formula & symmetry & case & functional & remark & substitutional energy [eV] \\
\hline
niobium tetratelluride & C2/c & Nb-site Pd (Pd$_\text{Nb}$), 1/6 substitution & vdW-DF3-opt1 & doubtful & 2.20 \\
Sr2Pd4PSb3 & P-4m2 & S substituting for P, 1 in 4 & DFT-HSE06 & - & -0.29 \\